green phase BaYb2CuO5 by PBE+D3 => Yb spin moment 0.70 μB, Cu spin moment 0.27 μB
YbVO4 (I41/amd) by HSE06+D3 => Yb spin moment 0.99 μB